First-principles data

According to r²SCAN, ordered MgSe$_{0.2}$S$_{0.8}$ [#166] (remark: or more) has a hole effective mass in the heaviest direction of 50 m_0.